With ωB97M-V//ωB97X-D3(BJ), we obtain for the gas-phase dissociation ZnMe(hfac) → ZnMe + hfac (hfac: hexafluoroacetylacetonato) (remark: not checked against measurements) a BDE(0 K) of 4.46 eV.
Calculations on chlorine on a lattice site in silicon-I (charge +2, spin 1/2, about C2v symmetry, nucleus: Si with 4 Si at 2.35 to 2.36 Å, 5.68 Å from the atom with the most spin, mean of 4 alike) with HSE06 (remark: the isotropic part lacks core polarization) yield a ²⁹Si principal hyperfine coupling constant (smallest in magnitude) of -12.6 MHz, a median-magnitude eigenvalue of A(²⁹Si) of -12.8 MHz and a largest-magnitude principal value of the ²⁹Si hyperfine tensor of -15.6 MHz.